Simulation summary

## Rb6Ag3Cr3Se2Cl16 (space group No. 1), far pair
HLE17 results
remark: doubtful: the run may have ended in a false, metastable or unconverged electronic or spin state
total magnetization of the cell: 10.98 μB